DFT results

r2SCAN with a full core hole predicts that an O atom (neighbours Ga at 1.87 Å (which has 4 O), Ga at 1.91 Å (3 O), In at 2.12 Å (5 O); 3.0 Å from the defect) at an O vacancy (charge 0; the missing O was bonded to 1 In, 1 Ga and 1 Zn; nearest metals Ga at 1.5 Å, Zn at 1.7 Å, In at 2.1 Å, Ga at 2.8 Å and Ga at 3.3 Å) in amorphous InGaZnO4 with a low mass density of 5.53 g cm⁻³ (remark: such values missed their lab check; a learned potential made the glass) has a ΔE_onset (O K-edge XAS, relative to the same atom without the defect) of -0.47 eV and a ΔE_centroid (O K-edge XAS, relative to the same atom without the defect) of 0.01 eV.

LAK with a full core hole on r2SCAN geometries predicts that an O atom (neighbours Ga at 1.89 Å (which has 4 O), Zn at 1.97 Å (4 O), Ga at 2.01 Å (5 O), In at 2.23 Å (5 O); 3.13 Å from the defect) at an O vacancy (charge +2; the missing O was bonded to 2 In and 1 Zn; nearest metals In at 2.2 Å, In at 2.5 Å, Zn at 2.7 Å, Ga at 3.4 Å and Ga at 3.5 Å) in amorphous In-Ga-Zn oxide (In:Ga:Zn = 1:3:2) (remark: such values missed their lab check; a learned potential made the glass; includes a lasting rearrangement of the glass) has a ΔE_onset (O K-edge XAS, relative to the same atom without the defect) of -0.41 eV and a ΔE_centroid (O K-edge XAS, relative to the same atom without the defect) of -0.37 eV.

LAK with a full core hole on r2SCAN geometries predicts that an O atom (of a hydroxyl; neighbours In at 2.15 Å (which has 6 O), In at 2.16 Å (5 O), In at 2.64 Å (6 O); H at 0.970 Å; 0.97 Å from the defect) at interstitial H (charge +1; as a hydroxyl; nearest metals In at 2.5 Å, In at 2.6 Å, In at 2.9 Å, In at 3.2 Å and Zn at 3.2 Å) in a-InZnO (In:Zn = 1:1) (remark: such values missed their lab check; a learned potential made the glass; includes a lasting rearrangement of the glass) has a ΔE_onset (O K-edge XAS, relative to the same atom without the defect) of 2.22 eV and a ΔE_centroid (O K-edge XAS, relative to the same atom without the defect) of 0.90 eV.

r2SCAN with half a core hole predicts that an O atom (neighbours In at 2.03 Å (which has 4 O), In at 2.14 Å (4 O), In at 2.17 Å (6 O); 2.0 Å from the defect) at an O vacancy (charge +2; the missing O was bonded to 4 In; nearest metals In at 2.2 Å, In at 2.2 Å, In at 2.7 Å, In at 3.4 Å and In at 3.7 Å) in amorphous indium gallium zinc oxide with an atomic ratio of In:Ga:Zn = 4:1:1 (remark: such values missed their lab check; a learned potential made the glass; includes a lasting rearrangement of the glass) has a ΔE_onset (O K-edge XAS, relative to the same atom without the defect) of 0.09 eV and a ΔE_centroid (O K-edge XAS, relative to the same atom without the defect) of -0.38 eV.

r2SCAN with half a core hole predicts that an O atom (neighbours Ga at 1.85 Å (which has 4 O), In at 2.04 Å (5 O), In at 2.22 Å (5 O); 2.87 Å from the defect) at an O vacancy (charge +2; the missing O was bonded to 3 In; nearest metals In at 2.3 Å, In at 2.5 Å, In at 3.0 Å, In at 3.2 Å and In at 3.5 Å) in amorphous indium gallium zinc oxide with an atomic ratio of In:Ga:Zn = 10:1:1 (remark: such values missed their lab check; a learned potential made the glass) has a ΔE_onset (O K-edge XAS, relative to the same atom without the defect) of -0.60 eV and a ΔE_centroid (O K-edge XAS, relative to the same atom without the defect) of -0.06 eV.

r2SCAN with half a core hole predicts that an O atom (neighbours Ga at 1.85 Å (which has 4 O), In at 2.06 Å (4 O), In at 2.14 Å (5 O); 2.52 Å from the defect) at an O vacancy (charge 0; the missing O was bonded to 4 In; nearest metals In at 1.8 Å, In at 2.2 Å, In at 2.3 Å, In at 2.5 Å and In at 3.7 Å) in amorphous indium gallium zinc oxide with an atomic ratio of In:Ga:Zn = 5:1:3 (remark: such values missed their lab check; a learned potential made the glass) has a ΔE_onset (O K-edge XAS, relative to the same atom without the defect) of -0.50 eV and a ΔE_centroid (O K-edge XAS, relative to the same atom without the defect) of -0.37 eV.

LAK with a full core hole on r2SCAN geometries gives an O atom (neighbours Zn at 1.99 Å (which has 4 O), In at 2.06 Å (4 O), In at 2.18 Å (5 O), In at 2.44 Å (5 O); 2.7 Å from the defect) at an O vacancy (charge 0; the missing O was bonded to 2 In and 1 Zn; nearest metals Zn at 1.6 Å, In at 1.9 Å, In at 2.3 Å, Zn at 2.7 Å and Zn at 3.1 Å) in a-InZnO (In:Zn = 1:3) (remark: such values missed their lab check; a learned potential made the glass; it may ionize in a larger cell) a ΔE_onset (O K-edge XAS, relative to the same atom without the defect) of -0.51 eV and a ΔE_centroid (O K-edge XAS, relative to the same atom without the defect) of -0.05 eV.

r2SCAN with half a core hole gives an O atom (of a hydroxyl; neighbours In at 2.22 Å (which has 6 O), In at 2.29 Å (6 O), In at 2.36 Å (7 O); H at 0.971 Å; 0.97 Å from the defect) at interstitial H (charge +1; as a hydroxyl; nearest metals In at 2.7 Å, Ga at 2.7 Å, In at 2.8 Å, In at 2.8 Å and Ga at 3.2 Å) in amorphous indium gallium zinc oxide with an atomic ratio of In:Ga:Zn = 4:2:3 (remark: such values missed their lab check; a learned potential made the glass) a ΔE_onset (O K-edge XAS, relative to the same atom without the defect) of 2.46 eV and a ΔE_centroid (O K-edge XAS, relative to the same atom without the defect) of 1.41 eV.

LAK with a full core hole on r2SCAN geometries gives an O atom (neighbours Zn at 1.93 Å (which has 4 O), Zn at 1.95 Å (4 O), Zn at 1.99 Å (4 O), Zn at 2.03 Å (3 O); 2.96 Å from the defect) at an O vacancy (charge 0; the missing O was bonded to 1 In, 1 Ga and 1 Zn; nearest metals In at 1.1 Å, Zn at 1.8 Å, Ga at 2.9 Å, Zn at 3.1 Å and Zn at 3.3 Å) in amorphous In-Ga-Zn oxide (In:Ga:Zn = 1:1:4) (remark: such values missed their lab check; a learned potential made the glass) a ΔE_onset (O K-edge XAS, relative to the same atom without the defect) of -0.32 eV and a ΔE_centroid (O K-edge XAS, relative to the same atom without the defect) of -0.04 eV.

r2SCAN with half a core hole gives an O atom (neighbours Ga at 1.81 Å (which has 3 O), Ga at 1.89 Å (4 O), Ga at 1.97 Å (6 O); 2.83 Å from the defect) at an O vacancy (charge 0; the missing O was bonded to 3 Ga; nearest metals Ga at 1.3 Å, Ga at 1.8 Å, Ga at 1.9 Å, Ga at 3.2 Å and Ga at 3.4 Å) in Ga2O3 (amorphous) (remark: such values missed their lab check; a learned potential made the glass; includes a lasting rearrangement of the glass) a ΔE_onset (O K-edge XAS, relative to the same atom without the defect) of -0.13 eV and a ΔE_centroid (O K-edge XAS, relative to the same atom without the defect) of 0.15 eV.

LAK with a full core hole on r2SCAN geometries gives an O atom (neighbours Zn at 1.92 Å (which has 4 O), In at 2.03 Å (6 O), In at 2.13 Å (6 O); 3.4 Å from the defect) at an O vacancy (charge 0; the missing O was bonded to 2 In and 2 Zn; nearest metals In at 1.3 Å, In at 1.8 Å, Zn at 2.3 Å, Zn at 2.7 Å and Ga at 3.5 Å) in amorphous indium gallium zinc oxide with an atomic ratio of In:Ga:Zn = 2:1:1 (remark: such values missed their lab check; a learned potential made the glass; includes a lasting rearrangement of the glass) a ΔE_onset (O K-edge XAS, relative to the same atom without the defect) of -0.53 eV and a ΔE_centroid (O K-edge XAS, relative to the same atom without the defect) of -0.03 eV.

LAK with a full core hole on r2SCAN geometries gives an O atom (neighbours Zn at 1.95 Å (which has 5 O), Zn at 1.96 Å (4 O), Zn at 2.07 Å (4 O), In at 2.20 Å (4 O); 3.38 Å from the defect) at an O vacancy (charge 0; the missing O was bonded to 2 In and 2 Zn; nearest metals Zn at 1.7 Å, In at 1.7 Å, In at 2.3 Å, Zn at 3.0 Å and Ga at 3.5 Å) in amorphous indium gallium zinc oxide with an atomic ratio of In:Ga:Zn = 1:1:2 (remark: such values missed their lab check; a learned potential made the glass; the structure isn't a minimum in HSE06) a ΔE_onset (O K-edge XAS, relative to the same atom without the defect) of -0.04 eV and a ΔE_centroid (O K-edge XAS, relative to the same atom without the defect) of 0.13 eV.